{"formula": "Zn on Al's site near the interface of amorphous Al2O3 on amorphous InGaZn4O7", "case": "0.9 Å into the amorphous Al2O3 from interface 2, at a site bonded to 5 O", "xc": "HISS", "remark": "one site in one model; shallow levels aren't counted", "thermodynamically stable charge state with EF at the valence band maximum of amorphous InGaZn4O7 [e]": 1, "equilibrium defect charge in the n-type limit, EF = EC of amorphous InGaZn4O7 [e]": -1}
{"formula": "fluorite CaF2", "case": "La_Ca-Na_Ca pair, in its lowest form at each charge", "xc": "DD-r²SCAN", "remark": "not checked against measurements", "P_min (q = 0), lowest principal value of the elastic dipole tensor Pij (P > 0 for expansion) [eV]": 5.9, "intermediate eigenvalue of the elastic dipole tensor in charge state 0 (positive for lattice expansion) [eV]": 6.3, "highest principal component of the elastic dipole tensor, P_max (charge state 0, positive for expansion of the host) [eV]": 6.8}